Simulation summary

FeMnCaF6 (P4_2nm, No. 102), at 300 K by r²SCAN+U -> ω at 50% κph accumulation (100 nm grains) 77 cm-1, ω at 90% κph accumulation (100 nm grains) 213 cm-1
ScBa2HO3 (I4mm, No. 107) by r2SCAN -> vibrational free energy at 50 K 59 meV per atom, vibrational free energy at 100 K 57 meV per atom, vibrational free energy at 200 K 44 meV per atom, vibrational free energy at 298 K 23 meV per atom, vibrational free energy at 600 K -78 meV per atom, vibrational free energy at 1000 K -269 meV per atom